DFT results

CaLa2As3 (P-3m1) by r²SCAN+rVV10 → Ca-site Vzz -0.11 ×10²¹ V/m², asymmetry parameter η of the Ca EFG tensor 0.00, Ca quadrupolar coupling constant CQ (absolute value) 0.108 MHz, highest ν_NQR(Ca) 0.023 MHz, La-site Vzz 1.88 ×10²¹ V/m², asymmetry parameter η of the La EFG tensor 0.00
BaMo2O2(P2O7)2 (P21/c) by r²SCAN+U → me* along b 44 m0
CsMgPuF6 (Imma) by r²SCAN+U → magnitude of the Pu spin magnetic moment with spin-orbit coupling 4.27 μ_B, total ms (with SOC) 4.86 μB per formula unit
HoCoSi2 (Cmcm) by DFT-r2SCAN → elastic constant C44 81.7 GPa, elastic constant C55 51.5 GPa, elastic constant C66 69.7 GPa
HoV6Sn6 (P6/mmm) by DFT-r2SCAN → avg. Bader charge (Ho) 1.44 e, avg. Bader charge (V) 0.52 e, avg. Bader charge (Sn) -0.76 e
Ta14NbSn (Cmmm) by DFT-r2SCAN → avg. Bader charge (Ta) 0.05 e, avg. Bader charge (Nb) 0.17 e, avg. Bader charge (Sn) -0.88 e
K₂CuF₅ (P4/mmm) by r²SCAN shifted to the HSE06 gap → refractive index perpendicular to the c axis at 589 nm 1.53, index of refraction for c-polarized light (589 nm) 1.67
NH₄PbI₃ (Pnma) by r²SCAN+rVV10 → energy offset between the first and second valence bands 0.00 eV
MnSiO₃ (C2/c) by r²SCAN+U → electron band mass 0.47 m0
TlTaPS5 (C2/m) by r²SCAN+rVV10 → heat of formation -0.70 eV per atom
C12H30N4O4 (P-1) by r²SCAN+rVV10 → electron band mass 2.40 m0
Sr₂Fe₂OSe₂F₂ (I4/mmm) by DFT-r2SCAN → mean local plus induced spin moment per Fe atom 4 μ_B